Simulation summary

crystal  space group  method  result
Pd₅Ga  C2/m  r2SCAN  mean Bader charge on palladium atoms -0.14 e; mean Bader charge on gallium atoms 0.72 e
Ni₄BP  P4/mmm  r2SCAN  mean Bader charge on nickel atoms 0.15 e; mean Bader charge on boron atoms -0.28 e; mean Bader charge on phosphorus atoms -0.33 e
Ca2Ag9Sn  R-3m  r2SCAN  mean Bader charge on calcium atoms 1.39 e; mean Bader charge on silver atoms -0.30 e; mean Bader charge on tin atoms -0.06 e
C₁₅H₁₆N₄O₂  P1̄  r²SCAN+rVV10  mean Bader charge on carbon atoms 0.28 e; mean Bader charge on hydrogen atoms 0.22 e; mean Bader charge on oxygen atoms -1.24 e; mean Bader charge on nitrogen atoms -1.31 e
CoNiIr4  Cmc21  r2SCAN  mean Bader charge on cobalt atoms 0.51 e; mean Bader charge on nickel atoms 0.25 e; mean Bader charge on iridium atoms -0.19 e
CsBe₂GaCl₆  C2/c  r²SCAN+rVV10  mean Bader charge on cesium atoms 0.89 e; mean Bader charge on beryllium atoms 1.72 e; mean Bader charge on gallium atoms 0.79 e; mean Bader charge on chlorine atoms -0.85 e
CaMg₄Sn₃  P4/mmm  r2SCAN  mean Bader charge on calcium atoms 1.44 e; mean Bader charge on magnesium atoms 1.50 e; mean Bader charge on tin atoms -2.48 e
Hf₂Co₃Ir  R3̄m  r2SCAN  mean Bader charge on hafnium atoms 1.55 e; mean Bader charge on cobalt atoms -0.41 e; mean Bader charge on iridium atoms -1.87 e
C₇H₁₂N₄O₃S  P2₁  r²SCAN+rVV10  mean Bader charge on carbon atoms 0.28 e; mean Bader charge on hydrogen atoms 0.37 e; mean Bader charge on oxygen atoms -1.35 e; mean Bader charge on nitrogen atoms -1.36 e; mean Bader charge on sulfur atoms 3.16 e
HgGaCl₄  P1̄  r²SCAN+rVV10  mean Bader charge on mercury atoms 0.57 e; mean Bader charge on gallium atoms 1.64 e; mean Bader charge on chlorine atoms -0.55 e
Li₆CoFe(CO₃)₂(PO₄)₂  Pm  r²SCAN+U  mean Bader charge on lithium atoms 0.91 e; mean Bader charge on cobalt atoms 1.45 e; mean Bader charge on iron atoms 1.51 e; mean Bader charge on carbon atoms 2.35 e; mean Bader charge on phosphorus atoms 3.87 e; mean Bader charge on oxygen atoms -1.49 e
Ti₂Zn₃In₃  Pmmm  r2SCAN  mean Bader charge on titanium atoms 1.14 e; mean Bader charge on zinc atoms -0.36 e; mean Bader charge on indium atoms -0.40 e
Cs₄AcPa₃O₁₂  Im3̄m  r2SCAN  mean Bader charge on cesium atoms 0.84 e; mean Bader charge on actinium atoms 2.33 e; mean Bader charge on protactinium atoms 2.94 e; mean Bader charge on oxygen atoms -1.21 e
Ca₆Bi₃P  C2/m  r²SCAN+rVV10  mean Bader charge on calcium atoms 1.40 e; mean Bader charge on bismuth atoms -2.07 e; mean Bader charge on phosphorus atoms -2.20 e
Hf₂Au₂In  P4₂/mnm  r2SCAN  mean Bader charge on hafnium atoms 1.69 e; mean Bader charge on gold atoms -1.65 e; mean Bader charge on indium atoms -0.09 e
LaNb2Co9  R-3m  r2SCAN  mean Bader charge on lanthanum atoms 1.30 e; mean Bader charge on niobium atoms 0.93 e; mean Bader charge on cobalt atoms -0.35 e
Cs₂HgBr  Cmcm  r²SCAN+rVV10  mean Bader charge on cesium atoms 0.73 e; mean Bader charge on mercury atoms -0.61 e; mean Bader charge on bromine atoms -0.85 e
Pd₄Cu₂B  C2/m  r2SCAN  mean Bader charge on palladium atoms -0.19 e; mean Bader charge on copper atoms 0.19 e; mean Bader charge on boron atoms 0.39 e
Ba₇PtAg₄  Cm  r2SCAN  mean Bader charge on barium atoms 1.07 e; mean Bader charge on platinum atoms -1.77 e; mean Bader charge on silver atoms -1.43 e
C₆H₁₂CaO₁₂S₂  P1̄  r²SCAN+rVV10  mean Bader charge on calcium atoms 1.68 e; mean Bader charge on hydrogen atoms 0.55 e; mean Bader charge on carbon atoms 0.16 e; mean Bader charge on oxygen atoms -1.33 e; mean Bader charge on sulfur atoms 3.40 e
Pt₂AuZn₇  P3m1  r2SCAN  mean Bader charge on platinum atoms -1.17 e; mean Bader charge on gold atoms -0.94 e; mean Bader charge on zinc atoms 0.47 e
Zr₃GaO  Cmcm  r2SCAN  mean Bader charge on zirconium atoms 1.10 e; mean Bader charge on gallium atoms -1.80 e; mean Bader charge on oxygen atoms -1.50 e
CsV₃O₆(SeO₃)₂  P6₃  r2SCAN  mean Bader charge on cesium atoms 0.93 e; mean Bader charge on vanadium atoms 2.32 e; mean Bader charge on selenium atoms 2.15 e; mean Bader charge on oxygen atoms -1.01 e
CaLaNi₂  R3m  r²SCAN+rVV10  mean Bader charge on calcium atoms 1.19 e; mean Bader charge on lanthanum atoms 0.67 e; mean Bader charge on nickel atoms -0.93 e
Cs₃Ac₃PuO₈  R3̄m  r²SCAN+U  mean Bader charge on cesium atoms 0.81 e; mean Bader charge on actinium atoms 2.20 e; mean Bader charge on plutonium atoms 2.37 e; mean Bader charge on oxygen atoms -1.42 e
Sr8SnBi5  I-4  r²SCAN+rVV10  mean Bader charge on strontium atoms 1.35 e; mean Bader charge on tin atoms -1.39 e; mean Bader charge on bismuth atoms -1.88 e
Li₆Zr₆HCl₁₈  P1  r2SCAN  mean Bader charge on lithium atoms 0.92 e; mean Bader charge on zirconium atoms 1.54 e; mean Bader charge on hydrogen atoms -0.80 e; mean Bader charge on chlorine atoms -0.78 e
Lu₅GaS₉  P1̄  r2SCAN  mean Bader charge on lutetium atoms 2.00 e; mean Bader charge on gallium atoms 1.36 e; mean Bader charge on sulfur atoms -1.26 e
PbFeBr5  C2/c  r²SCAN+U+rVV10  mean Bader charge on lead atoms 1.23 e; mean Bader charge on iron atoms 1.43 e; mean Bader charge on bromine atoms -0.53 e
C₁₆H₁₀ClN₃O₂Zn  P2₁/m  r²SCAN+rVV10  mean Bader charge on zinc atoms 1.26 e; mean Bader charge on carbon atoms 0.31 e; mean Bader charge on oxygen atoms -1.26 e; mean Bader charge on nitrogen atoms -1.33 e; mean Bader charge on hydrogen atoms 0.11 e; mean Bader charge on chlorine atoms -0.70 e
perovskite strontium hafnium sulfide  Pnma  r2SCAN  mean Bader charge on strontium atoms 1.56 e; mean Bader charge on hafnium atoms 2.26 e; mean Bader charge on sulfur atoms -1.27 e
Mn₂Ni₃Rh₃  Pmmm  r2SCAN  mean Bader charge on manganese atoms 0.82 e; mean Bader charge on nickel atoms -0.05 e; mean Bader charge on rhodium atoms -0.50 e